DFT results

Q: What does DFT-r2SCAN give for PbBa2Si2O7 (space group I4/mmm) (at p = 10 GPa)?
A: The calculated E_g (direct) is 3.414 eV.

Q: What does DFT-r2SCAN give for CuAg5 (space group Cmmm) (+1.5% biaxial strain in the (001) plane)?
A: The calculated energy gap is 0.00 eV.

Task: estimate the r²SCAN+rVV10 result for Au5PtRhFe (space group Pmm2) (remark: doubtful: it includes the strain energy of another functional's geometry).
Answer: enthalpy of formation 0.06 eV per atom

Q: What does r²SCAN+D3(BJ) give for C16H16N2Te4 (space group P-1)?
A: The CBM effective mass is 1.09 m_0.

Q: What does MN15 give for LiS (space group P63/mmc) (+4.5% biaxial strain in the (0001) plane, other dimensions held)?
A: The calculated E_g (direct) is 4.665 eV.

Q: What does GFN1-xTB (tight binding) give for BN (space group F-43m) (-1% biaxial strain in the (111) plane)?
A: The calculated energy gap is 9.73 eV.
In experiments on unstrained BN (cubic (zincblende), F-43m), the band gap is 6.0 eV (indirect).

Q: What does vdW-DF2 give for SnAg2MgSe4 (space group I-42m) (+0.75% equibiaxial strain in (110))?
A: The E_strain is 0.605 meV per atom and the average in-plane stress (tensile positive) is 0.446 GPa.

Q: What does DFT-r2SCAN give for Rh2FeS4 (space group P-1)?
A: The total magnetic moment per atom is 0.00 Bohr magnetons per atom.